compound; symmetry; case; theory; result
V2InC; P63/mmc; +3% biaxial strain in the (0001) plane; SevenNet-l3i5 (machine-learned potential); "ΔE vs. the undeformed cell 16.52 meV/atom; ⟨σ_∥⟩ (tension positive) 6.259 GPa"
AlGa3O6; Cm; +2% biaxial strain in the (010) plane, other dimensions held; PET-OMAD-S (machine-learned potential); "ΔE vs. the undeformed cell 10.26 meV/atom; ⟨σ_∥⟩ (tension positive) 7.716 GPa"
Mg4ZrN4; P-43m; +1.5% biaxial strain in the (001) plane, other dimensions held; PET-OMAD-S (machine-learned potential); "ΔE vs. the undeformed cell 5.578 meV/atom; ⟨σ_∥⟩ (tension positive) 4.394 GPa"
CdZnS2; P3m1; +1.5% uniaxial strain along [1-100]; Stillinger-Weber (force field); "ΔE vs. the undeformed cell 1.711 meV/atom; σ_uniaxial (tensile > 0) 1.659 GPa"
MgB2H8; P42nm; -1% biaxial strain in the (100) plane; GGA-PBEsol; "ΔE vs. the undeformed cell 0.159 meV/atom; ⟨σ_∥⟩ (tension positive) -0.301 GPa"
α-Cr2O3; -; -1% biaxial strain in the (0001) plane; rigid-ion Morse (force field); "ΔE vs. the undeformed cell 2.521 meV/atom; ⟨σ_∥⟩ (tension positive) -4.147 GPa"
WMoSTe3; P3m1; -2% biaxial strain in the (0001) plane; rev-vdW-DF2; "ΔE vs. the undeformed cell 11.10 meV/atom; ⟨σ_∥⟩ (tension positive) -3.872 GPa"
Mg3ZnO4; Pm-3m; +2.4% shear strain between [001] and [110]; GGA-PBE; "ΔE vs. the undeformed cell 2.187 meV/atom; τ_shear 3.001 GPa"